Computed values

Task: estimate the r²SCAN result for an In atom (bonded to 6 O; 3.67 Å from the defect) at an O vacancy (charge +2; the missing O was bonded to 1 In and 2 Ga; nearest metals Ga at 2.2 Å, In at 2.5 Å, Ga at 2.7 Å, Ga at 3.2 Å and In at 3.7 Å) in InGaZnO4 (amorphous, quench rate = 3 K/ps) (remark: such values missed their lab check, which had only other elements; a learned potential made the glass; includes a lasting rearrangement of the glass).
Answer: C_Q (e²qQ/h) of ¹¹⁵In -189 MHz and EFG tensor asymmetry 0.76